{"formula": "a-InGaZnO4", "case": "Ga atom (bonded to 4 O; 2.98 Å from the defect) at an O vacancy holding two H (charge +2; as one H on metal and a hydroxyl; the missing O was bonded to 2 Ga and 1 Zn; nearest metals Ga at 1.8 Å, Ga at 1.9 Å, Zn at 2.5 Å, Zn at 3.9 Å and Ga at 3.9 Å)", "xc": "r2SCAN", "remark": "such values missed their lab check; a learned potential made the glass", "nuclear quadrupole coupling constant C_Q of ⁷¹Ga [MHz]": -19.2, "electric field gradient asymmetry parameter": 0.66}